Computed values

Crystal, Space group, System, Method, Remark, Result
non-crystalline In–Ga–Zn oxide with [In]:[Ga]:[Zn] = 2:1:3, -, "Zn atom (bonded to 4 O; 2.70 Å from the defect) at an O vacancy holding one H (charge -1; as H on metal; the missing O was bonded to 1 In, 2 Ga and 1 Zn; nearest metals Ga at 1.3 Å, In at 1.7 Å, Zn at 2.7 Å, Ga at 3.1 Å and Zn at 3.3 Å)", LAK on r2SCAN geometries, "such values missed their lab check; a learned potential made the glass; metals trap two of the electrons, and in HSE06 such forms are almost never as stable as charge +1", quadrupole coupling C_Q of ⁶⁷Zn 30.2 MHz
"hydrogenated amorphous silicon nitride (a-SiN:H, 20 at.% H, Si₄₄N₆₂H₂₆ supercell)", -, "one Xe atom, at one cell's lowest site, centred 2.87 Å from the nearest atom of the undisturbed glass, closest contact Xe to H 2.88 Å", r2SCAN+rVV10, not checked against measurements; the glass is a bond-switching model, "solution energy (from the free gas, negative if bound) -0.49 eV; zero-point correction to the solution energy 0.01 eV"
"hydroxylated monoclinic ZrO2(-111), with 4.5 bridging OH per nm²", -, "reaction [C6H5N]H* + HfCl4 → [C6H5N]HfCl3* + HCl at a full inhibitor layer of aniline (bound by aniline + OH* → C6H6N* + H2O; 2.3 per nm²), less one molecule per cell,, 1.33 nm² cell", rev-vdW-DF2//r2SCAN+rVV10, not checked against measurements, reaction energy (from the separated reactants to the separated products) -1.07 eV
t-phase HfO₂ (P42/nmc) with 12.5% Dy (cation-site basis) and 3.12% compensating O vacancies (O-site basis), -, "stress-free, one quasi-random Hf28Dy4O62 cell", DFT (PBEsol), "the same calculation in r2SCAN+rVV10 missed its lab check; the tetragonal cell is distorted, and is tetragonal only on average", energy relative to the polar Pca21 phase -9.9 meV per formula unit
"atomic H adsorbed on Ge(110), with one H on each top Ge atom", -, "coverage 0.74 per nm², reacted: H2 (with H from the surface, unbound)", rev-vdW-DF2//r2SCAN+rVV10, not checked against measurements; other products may be lower, reactive adsorption energy from the gas (negative if exothermic) -1.75 eV
In-Zn-O in the amorphous phase (In:Zn at. ratio 1:1), -, "In atom (with a share of the trapped electrons; neighbours O at 2.06, 2.20, 2.43 and 2.46 Å; nearest metal Zn at 2.79 Å; 1.67 Å from the defect) at an O vacancy (charge 0; the missing O was bonded to 1 In and 3 Zn; nearest metals In at 1.7 Å, Zn at 1.7 Å, Zn at 1.7 Å, Zn at 2.6 Å and Zn at 3.3 Å)", LAK on r2SCAN geometries, "such values missed their lab check, which had only other elements; a learned potential made the glass; the sign means little, as η is near 1", quadrupole coupling C_Q of ¹¹⁵In -304 MHz; field-gradient asymmetry η 0.98
gas-phase dissociation ZrF4(OMe2) → ZrF3(OMe2) + F, -, -, B2GP-PLYP-D3(BJ)//ωB97X-D3(BJ), not checked against measurements, bond dissociation energy at 0 K 6.78 eV
exchange reaction MoF₆(g) + BCl₃(g) → MoClF₅(g) + BCl₂F(g), -, -, PBE0-D3(BJ)//ωB97X-D3(BJ), not checked against measurements, reaction enthalpy at 298 K -32.5 kJ/mol
β-Si3N4(0001) with 6.0 NH2 and 6.0 NH per nm², -, "etch step (*N)2(*NH)SnF + H2O(g) → (*N)2SnF(OH)···*NH2 (H2O adding across the Sn-N back bond (to *NH); Sn in place of the reacting Si atom), 1.50 nm² cell", transition-state theory on r2SCAN+rVV10, this method missed its lab check on barriers, "log10 of the rate of crossing the barrier in s⁻¹ (from the gas at 1 Torr, per free site, 25 °C) 1.9; log10 of the rate of crossing the barrier in s⁻¹ (from the gas at 1 Torr, per free site, 250 °C) 1.7; log10 of the rate of crossing the barrier in s⁻¹ (from the gas at 1 Torr, per free site, 600 °C) 1.7; log10 of the rate constant of crossing the barrier in s⁻¹ (from the adsorbed state, 25 °C) 5.0; log10 of the rate constant of crossing the barrier in s⁻¹ (from the adsorbed state, 250 °C) 8.6; log10 of the rate constant of crossing the barrier in s⁻¹ (from the adsorbed state, 600 °C) 10.5"
gas-phase dissociation WCp(CO)2 → W(CO)2 + Cp, -, -, B2GP-PLYP-D3(BJ)//ωB97X-D3(BJ), not checked against measurements; a ground state's spin is unsure, bond dissociation energy at 0 K 4.95 eV
"the aqueous conversion of [MoO(O2)2(H2O)2] (distorted pentagonal bipyramidal, singlet, ligand bound by 4 O) to [MoO(O2)2(H2O)] (pentagonal pyramidal, singlet, ligand bound by 4 O)", -, "balanced by liquid water; ligand, in any protonation state: peroxide", r2SCAN-D4/SMD//B3LYP-D4 with no outer waters, not checked against measurements, standard Gibbs energy change at 25 °C 8.5 kJ/mol
reaction Cu(hfac)2* → Cu(hfac)* + hfac* on Al-terminated θ-CuAl2(001) precovered with 3.8 CH3 per nm², -, "1.83 nm² cell, hfac: hexafluoroacetylacetonate", RPBE//rev-vdW-DF2, the saddle has no imaginary mode on a rigid slab; the surface itself rearranges; the search may have missed a lower arrangement of the layer, energy of the transition state relative to the gas-phase reactant -1.46 eV
hafnium nitride, Fm3̄m, Siᵢ diffusion, DFT (r2SCAN), -, Bader charge of Si (at the transition state) 0.31 e; magnetic moment of Si (at the transition state) 0.0 μB; relaxation volume (at the transition state) 24.7 Å³; shortest Si-N distance (at the transition state) 1.73 Å
amorphous HfO₂ surface with an OH density of 6.7 nm⁻², -, "reaction butanal → C4H7O* + H* (as an enolate), 1.19 nm² cell", r2SCAN+rVV10, one patch of a glass that a learned potential made, H-O distance at the transition state (a bond that the reaction forms) 1.28 Å; O-Hf distance at the transition state (a bond that the reaction forms) 2.19 Å; C-H distance at the transition state (a bond that the reaction breaks) 1.37 Å; lower bound on the transition state's imaginary frequency 956 cm-1; zero-point correction to the transition-state energy (relative to the separated reactants) -0.07 eV
"fragmentation of surface-bound CH₂NH into CH₂ and NH adsorbates on NiSi(010) (Ni and Si in the terminating layer, unit cell edges b < a < c)", -, -, harmonic transition-state theory on r2SCAN+rVV10//rev-vdW-DF2, the same calculation in rev-vdW-DF2 missed its lab check on barriers, "log10 of the forward rate constant in s⁻¹ (200 °C) -5.7; log10 of the forward rate constant in s⁻¹ (300 °C) -2.3; log10 of the forward rate constant in s⁻¹ (400 °C) 0.1; log10 of the backward rate constant in s⁻¹ (300 °C, per site at unit coverages) -8.6; log10 of the reaction probability per collision from the gas (300 °C) 0.0"
aqueous oxidation of the Si-Si bond of SiH2-SiH2 in the ring SiH2(SiH2)5 (a cluster model of amorphous silicon) by HO2⁻, -, "3 further explicit waters, etchant at 1 mol/L, an alternative to the lowest path found, multistep oxidation", ωB97M-V/C-PCM//B3LYP-D4, this method missed its lab check, Gibbs energy barrier at 25 °C (largest rise from the reactants or any minimum reached first) 53.8 kJ/mol